Calculated properties

crystal  symmetry  case  functional  density of states within about 0.2 eV of the Fermi level [states/eV per atom]  mean Fermi velocity [10⁵ m/s]  Drude plasma energy (mean over directions) [eV]  resistivity times mean free path, ρλ (mean over directions) [10⁻¹⁶ Ω m²]  energy relative to the unstrained cell [meV/atom]  uniaxial stress, positive in tension [GPa]
B2 MgY  Pm-3m  +1.6% uniaxial strain along [110]  DFT-PBEsol  1.242  2.873  3.775  11.47  1.310  0.942